{"formula": "Mg + Ir system (two neutral atoms in free space)", "case": "lowest electronic state found, relative to the separate atoms", "xc": "scalar-relativistic Hartree-Fock", "remark": "not checked against measurements", "two-body interaction energy at 0.6 Å separation [eV]": 746.5, "two-body interaction energy at 0.7 Å separation [eV]": 439.9, "two-body interaction energy at 0.8 Å separation [eV]": 273.3}
{"formula": "an isolated pair of neutral S and Mn atoms", "case": "lowest electronic state found, relative to the separate atoms", "xc": "scalar-relativistic LDA", "remark": "not checked against measurements", "two-body interaction energy at 1.1 Å separation [eV]": 35.51, "two-body interaction energy at 1.2 Å separation [eV]": 21.25, "two-body interaction energy at 1.3 Å separation [eV]": 11.85, "two-body interaction energy at 1.4 Å separation [eV]": 5.545, "two-body interaction energy at 1.5 Å separation [eV]": 1.282, "two-body interaction energy at 1.6 Å separation [eV]": -1.494}
{"formula": "bare m-HfO2(-111) surface", "case": "intact adsorbed C2H4, coverage 0.76 per nm²", "xc": "r2SCAN on r2SCAN+rVV10 geometries", "vacuum-level shift upon adsorption (vs. the adsorbate-free surface) [eV]": -0.26}
{"formula": "Mo(OH)* dissociation to MoO* and H* on the Mo/N termination of β-Mo2N(001)", "xc": "RPBE//rev-vdW-DF2", "ETS − EIS, with the adsorbed reactant as initial state [eV]": 1.35}
{"formula": "the gas-phase reaction SeH(NCO) → Se + HNCO", "xc": "PBE0-D3(BJ)", "remark": "not checked against measurements", "heat of reaction at 298 K (ΔH, negative if exothermic) [kJ mol⁻¹]": 101.7, "ΔrS(298 K, 1 bar) [J/(mol K)]": 111}
{"formula": "platinum silicide", "sg": "Pnma", "case": "off-center Cl on the Pt site", "xc": "r²SCAN", "remark": "not checked against measurements; the crystal distorts easily, so it may depend on the cell; may depend on the cell's size", "formation energy relative to the most stable Cl site in the extreme Pt-rich limit, where a native defect has zero formation energy [eV]": 1.01, "formation energy relative to the most stable Cl site in the extreme Si-rich limit, where a native defect has zero formation energy [eV]": 0.00, "E_f − E_f,min for Cl sites at mid-range chemical potentials [eV]": 0.45}
{"formula": "HF/α-Al2O3(0001) adsorption system (2.9 molecules nm⁻², initially clean surface)", "case": "reaction HF(g) → HF(surface, split or whole), 1.37 nm² cell", "xc": "RPBE//r2SCAN+rVV10", "remark": "not checked against measurements", "coverage-averaged reaction energy, 0 → this coverage [eV]": -1.97, "avg. reaction energy, initial coverage 0.7 nm⁻², final coverage as stated [eV]": -1.94}
{"formula": "the gas-phase dissociative ionization e⁻ + AlMe2(SiCl3) → AlMe(SiCl3)⁺ + CH3 + 2 e⁻", "xc": "r2SCAN-D4//ωB97X-D3(BJ)", "remark": "not checked against measurements", "thermochemical threshold at 0 K [eV]": 9.95}
{"formula": "near-interface H interstitial in SiO2/Si(110)", "case": "0.1 Å into the Si from interface 2, bonded to 2 Si at charge +1, bonded to 1 Si at charge -1", "xc": "r²SCAN", "remark": "one site in one model; its depth differs with its charge; the same calculation in HSE06 missed its lab check", "defect effective U parameter centered on charge state 0 [eV]": -0.29}
{"formula": "silicon nitride", "case": "knocked-on silicon atom, β-Si3N4 structure, bonded to 4 N, 182-atom cell at 0 K, kicked about 3° off [-1010], 55° from pointing at a bonded neighbour, on a line that passes 0.9 Å from the N atom 3.2 Å ahead", "xc": "r2SCAN molecular dynamics", "maximum displacement of the primary knock-on atom after a recoil of 35.7 eV [angstrom]": 2.56, "maximum displacement of the primary knock-on atom after a recoil of 42.8 eV [angstrom]": 2.80, "maximum displacement of the primary knock-on atom after a recoil of 51.4 eV [angstrom]": 3.28, "maximum displacement of the primary knock-on atom after a recoil of 61.6 eV [angstrom]": 4.24, "maximum displacement of the primary knock-on atom after a recoil of 67.5 eV [angstrom]": 4.66, "maximum displacement of the primary knock-on atom after a recoil of 74 eV [angstrom]": 5.61}
{"formula": "gas-phase EI fragmentation NiO(OH) + e⁻ → [Ni(OH)]⁺ + O + 2e⁻", "xc": "CCSD(T)//ωB97X-D3(BJ)", "remark": "not checked against measurements", "thermochemical threshold at 0 K [eV]": 12.28}
{"formula": "Ni at the coincidence interface of Mo(110) with β-Si3N4(0001)", "case": "substituting on the most compressed Mo site, one solute atom per 1.05 nm², matched at 15:2 surface cells, rotated by 19.5°, Si3N4 strained by 3.6% and 1.5%", "xc": "r²SCAN", "remark": "not checked against measurements; an idealized interface, with no sites tried inside the Si3N4", "energy of the segregated solute minus that of the solute on a substitutional site in bulk Mo [eV]": -0.01}
{"formula": "the gas-phase reaction N2H4 → 2 NH2", "xc": "PBE0-D3(BJ)", "remark": "not checked against measurements", "ΔH_rxn at 298 K [kJ mol⁻¹]": 271.3, "entropy change of the reaction at 298 K and 1 bar [J/(mol K)]": 153}
{"formula": "tantalum nitride", "sg": "P-6m2", "case": "boron hopping between interstitial positions, at rest B takes a site of N and pushes that atom out, in the fastest direction, within the (001) plane, under 1 bar each of B2H6 and H2, as if the solution stayed dilute and no compound formed", "xc": "RPBE + harmonic transition-state theory on rescaled r2SCAN geometries and vibrations", "remark": "not checked against measurements; reaching this path from the most stable site may cost more", "log₁₀ of the permeability Φ (atoms m⁻¹ s⁻¹) at 100 °C": -48.1, "log₁₀ of the permeability Φ (atoms m⁻¹ s⁻¹) at 400 °C": -14.3, "log₁₀ of the permeability Φ (atoms m⁻¹ s⁻¹) at 800 °C": 1.4}
{"formula": "the gas-phase dissociative electron attachment e⁻ + GaF3(NCMe) → GaF2(NCMe) + F⁻", "case": "NCMe: acetonitrile", "xc": "ωB97M-V//ωB97X-D3(BJ)", "remark": "not checked against measurements", "thermochemical threshold at 0 K [eV]": 2.26}
{"formula": "gaseous TiCl3Br", "case": "name: bromotrichlorotitanium", "xc": "ωB97M-V//ωB97X-D3(BJ)", "remark": "not checked against measurements; unsure, as CCSD(T) disagrees", "electron affinity (adiabatic) [eV]": 3.16, "VDE of the anion [eV]": 3.58}